Simulation summary

SevenNet-0 (machine-learned potential) run on fergusonite gadolinium niobate(1 1 0), 9.6 Å slab finished: surface formation energy = 0.95 J/m²
HSE06 hybrid DFT run on rhombohedral SrAg2Zn(11-20) [R3m], 9.1 Å slab (remark: doubtful: it includes the strain energy of another functional's geometry) finished: surface formation energy = 0.69 J/m²
r2SCAN meta-GGA run on monoclinic La2ZnRhO6(0 1 0) [P2_1/c], 11.3 Å slab finished: surface formation energy = 1.31 J/m²
DFT (PBEsol) run on orthorhombic Lu2Pt(0 0 1) [Pnma], 12.7 Å slab finished: surface formation energy = 1.24 J/m²
r2SCAN+D3(BJ)-ATM run on Sc2As [P4/nmm], (001) surface, 22.3 Å film finished: surface formation energy = 1.32 J/m²
DFT-LDA run on Zr2AuGe2 [P4/mbm], (100) surface, 6.8 Å film finished: surface formation energy = 1.88 J/m²
GAM run on La6PAs5 [C2/m], (010) surface, 6.5 Å film (remark: doubtful: it includes the strain energy of another functional's geometry) finished: surface formation energy = 0.98 J/m²
r2SCAN meta-GGA run on ZrPd4Al3 [R-3m], (10-10) surface, 6.3 Å film (remark: doubtful: it includes the strain energy of another functional's geometry) finished: surface formation energy = 1.67 J/m²
DFT (PBEsol) run on trigonal In2AlN3(11-20) [P-3m1], 7.9 Å slab finished: surface formation energy = 1.82 J/m²
Tersoff (force field) run on hexagonal beryllia(0001) [P6_3/m], 6.9 Å slab finished: surface formation energy = 0.62 J/m²
r2SCAN meta-GGA run on rhombohedral CoNi3(10-10) [R-3m], 5.6 Å slab finished: surface formation energy = 2.55 J/m²
SevenNet-l3i5 (machine-learned potential) run on tetragonal Mg2Sc2Pd(1 1 0) [I4/mmm], 4.6 Å slab finished: surface formation energy = 0.70 J/m²
SevenNet-0 (machine-learned potential) run on tetragonal CaCu2Zn2(1 0 0) [I4/mmm], 8.2 Å slab finished: surface formation energy = 0.77 J/m²
r2SCAN+D3(BJ)+SOC run on monoclinic SrAsH(1 1 0) [P2_1/m], 9.5 Å slab (remark: doubtful: it includes the strain energy of another functional's geometry) finished: surface formation energy = 0.48 J/m²
r2SCAN meta-GGA run on tetragonal Ir5Pt(1 0 1) [P4/mmm], 10.6 Å slab finished: surface formation energy = 2.68 J/m²
MEAM (force field) run on orthorhombic MnFe2Ni3(1 1 0) [Amm2], 6.1 Å slab finished: surface formation energy = 2.12 J/m²
r2SCAN+SOC run on orthorhombic La4RuIr(1 0 0) [Cmmm], 14.1 Å slab finished: surface formation energy = 0.72 J/m²
PET-OMat-S (machine-learned potential) run on orthorhombic TiV5(1 0 0) [Cmmm], 8.6 Å slab finished: surface formation energy = 2.11 J/m²
r2SCAN+rVV10 run on tetragonal Na4InBr5(0 0 1) [I4/m], 12.2 Å slab finished: surface formation energy = 0.16 J/m²
MACE-MPA-0 (machine-learned potential) run on tetragonal V4Fe5Al(1 1 0) [P4/mmm], 6.0 Å slab finished: surface formation energy = 2.29 J/m²
HISS run on orthorhombic NiAgIn2(0 1 0) [Imm2], 10.8 Å slab (remark: doubtful: it includes the strain energy of another functional's geometry) finished: surface formation energy = 0.98 J/m²
r2SCAN meta-GGA run on Cs2PdBi2 [Cmcm], (010) surface, 22.7 Å film finished: surface formation energy = 0.15 J/m²
r2SCAN meta-GGA run on CrRh3 [P-6m2], (11-20) surface, 4.0 Å film finished: surface formation energy = 2.68 J/m²
PET-OMat-S (machine-learned potential) run on LiScPdGe [F-43m], (110) surface, 6.6 Å film finished: surface formation energy = 1.11 J/m²